SrAgSi (P-6m2) | DFT-r2SCAN | L*: 83 | color coordinate a*: -5 | colour coordinate b*: 6 | chroma in the CIE L*a*b* colour space: 8
Hf2Si (Pnma) | DFT-r2SCAN | L*: 78 | color coordinate a*: -2 | colour coordinate b*: 2 | chroma in the CIE L*a*b* colour space: 3
VNi2Ru (I-4m2) | DFT-r2SCAN | L*: 85 | color coordinate a*: -1 | colour coordinate b*: -2 | chroma in the CIE L*a*b* colour space: 2
HfZr3In2C2 (P3m1) | DFT-r2SCAN | L*: 76 | color coordinate a*: -3 | colour coordinate b*: 3 | chroma in the CIE L*a*b* colour space: 4
ScMnSi (P4/nmm) | DFT-r2SCAN | L*: 75 | color coordinate a*: -3 | colour coordinate b*: 5 | chroma in the CIE L*a*b* colour space: 6
Ca2Ag15In2 (R-3m) | DFT-r2SCAN | L*: 94 | color coordinate a*: -2 | colour coordinate b*: 7 | chroma in the CIE L*a*b* colour space: 8
CaCuGa (Imm2) | DFT-r2SCAN | L*: 82 | color coordinate a*: -2 | colour coordinate b*: 3 | chroma in the CIE L*a*b* colour space: 4
MgPtSn (Pnma) | DFT-r2SCAN | L*: 77 | color coordinate a*: 3 | colour coordinate b*: 0.00 | chroma in the CIE L*a*b* colour space: 3